DFT results

Crystal; Space group; Case; Theory; Remark; Result; measured
Na2Li2NpO5; Cm; Ag replacing Na (Ag_Na) (site 1 of 2), 1 of 8 replaced; r²SCAN; -; calculated occupied-unoccupied gap 1.850 eV; -
ordered AlP0.8Sb0.2; I-4; neutral Al antisite on the Sb site (Al_Sb), 40-atom supercell, referenced to the pure elements; PBEsol; -; ΔEf 3.08 eV; -
chalcopyrite CdSiAs2; I-42d; Ga substituting for Cd, 10% Ga; HSE06; -; "calculated widest band gap in the vicinity of the Fermi level 1.185 eV; calculated occupied-unoccupied gap 0.000 eV"; undoped CdSiAs2 (chalcopyrite, I-42d): band gap 1.6 eV (298 K)
Ag2SnTe3; Cc; S substituting for Te (site 3 of 3), 1 in 18; PBEsol; -; substitution energy -0.22 eV; -
CaRuO4; I41; neutral Ca self-interstitial (Ca_i), 24-atom supercell, referenced to the pure elements; r²SCAN; -; ΔEf -2.97 eV; -
CuC2NH2Br; P-1; ultrathin sheet, 2 monolayers; HISS; -; conduction band minimum below the vacuum level 3.30 eV; -
stannite Cu2CdSiTe4; -; Pd replacing Cd (Pd_Cd), 1 of 4 replaced; r²SCAN; -; substitution energy 0.96 eV; -
YLu2TaO7; Cmcm; Cd substituting for Lu, 1 in 8; r²SCAN; -; "total spin moment per cell 1 μ_B; maximum atom-resolved spin moment 0.512 μ_B"; -
YFeAl4; Pmma; -; PET-OMat-S (machine-learned potential); without LO-TO splitting; highest phonon wavenumber at q = 0 (without LO–TO splitting) 455 1/cm; -
wurtzite-stannite Cu2CdGeS4; Pmn21; Bi replacing Ge (Bi_Ge), 1 of 4 replaced; HSE06; doubtful: it includes the strain energy of another functional's geometry; substitution energy 2.05 eV; -
LaY4GaSe4; Cm; -; r²SCAN; doubtful: it includes the strain energy of another functional's geometry; enthalpy of mixing ΔH_mix from the I4/m end members La5GaSe4 and Y5GaSe4 14.61 meV atom⁻¹; -
Tl4InBr5(100) surface; I4/m; 20.7-Å-thick slab; vdW-DF3-opt1; -; VBM depth below vacuum 5.42 eV; -
ordered In0.25Ga0.75As0.75Sb0.25; R3m; -; r2SCAN+D3(BJ)-ATM; -; DOS within ~0.4 eV of EF 0.069 states/eV per atom; -
Ni3P; -; (001) slab, approximately 10 Å thick, with Cu on the outermost Ni sites; r²SCAN; -; calculated energy gap 0.00 eV; -
Ag5Al7; Pm; Pt replacing Ag (Pt_Ag) (site 4 of 5), 1 of 10 replaced; AM05; doubtful: it includes the strain energy of another functional's geometry; substitution energy -1.89 eV; -
ZrAuCu; I4mm; (100) surface, 5.1 Å film; r²SCAN; -; surface energy γ 1.89 J m⁻²; -
VTeSe4; C2/m; ultrathin sheet, 4 monolayers; HSE06+D3(BJ); -; total magnetic moment per atom 0.17 μB/atom; -
Nb2Mn3Ge; R-3m; -; r²SCAN; doubtful; formation energy -0.19 eV/atom; -
Sr2Ru2O7; I41/amd; N replacing O (N_O) (next to 4 Sr), 1 of 28 replaced; HSE06; -; "DOS within ~0.4 eV of EF 0.192 states/eV per atom; degree of spin polarisation around EF -99.96 %; maximum atom-resolved spin moment 1.758 μ_B"; -
Ti6AuAs2(10-10) surface; P-62m; 12.1-Å-thick slab; HSE06; -; DOS within ~0.2 eV of EF 0.756 states/eV per atom; -
IrRh2Co4(100) surface; C2/m; 8.5-Å-thick slab; HSE06; -; calculated energy gap 0.00 eV; -
Mg2Sc3Hf; P4/mmm; -; PBEsol; -; DOS within ~0.4 eV of EF 1.119 states/eV per atom; -
Sc3GeS2; P-3m1; Ta replacing Sc (Ta_Sc) (next to 6 S), with 3.7% tantalum; r²SCAN; -; DOS within ~0.4 eV of EF 0.382 states/eV per atom; -
VMo2C2(11-20) surface; R-3m; 5.9-Å-thick slab; LDA; -; calculated energy gap 0.00 eV; -